First-principles data

Calculations on SrTh<sub>2</sub>O<sub>2</sub>N<sub>2</sub> (R-3m, no. 166) with G0W0 with the Bethe-Salpeter equation (from r2SCAN) yield a lowest zero-momentum exciton energy E<sub>X</sub> (G0W0/BSE) of 3.19 eV and a computed exciton binding energy E<sub>b</sub> accounted for in the optical band gap of 0.37 eV.

With G0W0 with the Bethe-Salpeter equation (from r2SCAN), we obtain for Cs<sub>2</sub>LiRhCl<sub>6</sub> (P-3m1, no. 164) a lowest zero-momentum exciton energy E<sub>X</sub> (G0W0/BSE) of 1.91 eV and an E<sub>b</sub> (lowest singlet exciton, G0W0 QP levels) of 2.32 eV.

Calculations on K<sub>2</sub>CaP<sub>4</sub>O<sub>12</sub> (I-4, no. 82) with G0W0 with the Bethe-Salpeter equation (from r2SCAN) yield a lowest zero-momentum exciton energy E<sub>X</sub> (G0W0/BSE) of 8.46 eV and a computed exciton binding energy E<sub>b</sub> accounted for in the optical band gap of 1.19 eV.

Calculations on Ga5Al7O18 (P1) with G0W0 with the Wannier-Mott model (from r2SCAN) yield a lowest zero-momentum exciton energy E<sub>X</sub> (G0W0/BSE) of 7.18 eV.

With G0W0 with the Bethe-Salpeter equation (from r2SCAN), we obtain for Ca<sub>2</sub>Al<sub>2</sub>SiO<sub>7</sub> (C2AS) (P2<sub>1</sub>, no. 4) a lowest zero-momentum exciton energy E<sub>X</sub> (G0W0/BSE) of 6.99 eV and a computed exciton binding energy E<sub>b</sub> accounted for in the optical band gap of 0.83 eV.

With G0W0 with the Bethe-Salpeter equation (from r2SCAN), we obtain for MgAl2H8 (C2/m) a lowest zero-momentum exciton energy E<sub>X</sub> (G0W0/BSE) of 5.29 eV and a computed exciton binding energy E<sub>b</sub> accounted for in the optical band gap of 0.61 eV.

Calculations on SrCaO2 (R-3m) with G0W0 with the Bethe-Salpeter equation (from r2SCAN) yield a lowest zero-momentum exciton energy E<sub>X</sub> (G0W0/BSE) of 5.61 eV and a computed exciton binding energy E<sub>b</sub> accounted for in the optical band gap of 0.52 eV.

Calculations on Li<sub>2</sub>Si<sub>2</sub>O<sub>5</sub> (lithium disilicate) (Ccc2, no. 37) with G0W0 with the Bethe-Salpeter equation (from r2SCAN) yield a lowest zero-momentum exciton energy E<sub>X</sub> (G0W0/BSE) of 7.91 eV and a computed exciton binding energy E<sub>b</sub> accounted for in the optical band gap of 1.18 eV.

Calculations on Rb<sub>2</sub>Sn<sub>2</sub>O<sub>3</sub> (R-3m, no. 166) with G0W0 with the Wannier-Mott model (from r2SCAN) yield a lowest zero-momentum exciton energy E<sub>X</sub> (G0W0/BSE) of 2.44 eV.

Calculations on LaH<sub>2</sub>Br (R-3m, no. 166) with G0W0 with the Bethe-Salpeter equation (from r2SCAN) yield a lowest zero-momentum exciton energy E<sub>X</sub> (G0W0/BSE) of 3.83 eV and a computed exciton binding energy E<sub>b</sub> accounted for in the optical band gap of 0.43 eV.

Calculations on Li<sub>3</sub>TaSe<sub>4</sub> (P-43m, no. 215) with G0W0 with the Bethe-Salpeter equation (from r2SCAN) yield a lowest zero-momentum exciton energy E<sub>X</sub> (G0W0/BSE) of 3.36 eV and a computed exciton binding energy E<sub>b</sub> accounted for in the optical band gap of 1.57 eV.

Calculations on beta-Li3PO4 (Pmn21) with G0W0 with the Bethe-Salpeter equation (from r2SCAN) yield a lowest zero-momentum exciton energy E<sub>X</sub> (G0W0/BSE) of 8.73 eV and a computed exciton binding energy E<sub>b</sub> accounted for in the optical band gap of 1.29 eV.

Calculations on wurtzite zinc selenide (P6<sub>3</sub>mc, no. 186) with G0W0 with the Wannier-Mott model (from r2SCAN) yield a lowest zero-momentum exciton energy E<sub>X</sub> (G0W0/BSE) of 2.74 eV.